RhPb2 in I4/mcm, lattice fixed to that of RhSn2 by HSE06 -> calculated band gap E_g 0.00 eV [measured: unstrained RhPb2 (C16, I4/mcm): band gap = 0 eV (a metal, no gap)]
Cs2RbCdF6 in C2/m by HSE06 -> calculated band gap E_g 0.00 eV
MgPtAl5 in P4/mmm by HISS -> calculated band gap E_g 0.00 eV
Cs2La2ZnCdSe6 in Amm2, lattice fixed to that of Cs2La2ZnCdTe6 by ωB97X -> calculated band gap E_g 7.19 eV
PbMg4TeS2Se2 in Cm by HSE06 -> calculated band gap E_g 2.07 eV
VRuCoSi3 in R3m, pressurized to 3 GPa by rev-vdW-DF2 -> calculated band gap E_g 0.00 eV
Zr2PdPt3Al2 in P3m1 by r²SCAN+SOC -> calculated band gap E_g 0.00 eV
NiCN2 in P-6m2, pressurized to 4 GPa by PBEsol+DMFT -> calculated band gap E_g 1.60 eV
Zr2NiIn in P4/mmm by AM05 -> calculated band gap E_g 0.00 eV
Sr2ZnGa3Al4 in P-4m2 by HISS -> calculated band gap E_g 0.00 eV
Sr2Zn4GaSnGe2 in Amm2 by HSE06 -> calculated band gap E_g 0.00 eV
HfTaCSb in P-6m2 by r²SCAN-L -> calculated band gap E_g 0.00 eV
CsAgPbF6 in P312 by optB88-vdW -> calculated band gap E_g 1.08 eV
Mg4LaZn in P4/mmm by r²SCAN -> calculated band gap E_g 0.00 eV
Mg2H2O3 in P-3m1 by DD-r²SCANH -> calculated band gap E_g 8.10 eV
MgZnTe2 in P-4m2, 3 + 3 superlattice by rMS-RPBEl -> calculated band gap E_g 1.85 eV